Task: estimate the r2SCAN+rVV10//rev-vdW-DF2 result for the reaction Ru(Me-amd)2(CO)2* → Ru(Me-amd)(CO)2* + Me-amd* on Ru(10-15) precovered with 23.6 B per nm² (1.69 nm² cell, Me-amd: N,N'-dimethylacetamidinate) (remark: this method puts whole depositions too far uphill; the search may have missed a lower arrangement of the layer).
Answer: reaction energy (each species adsorbed separately) -4.43 eV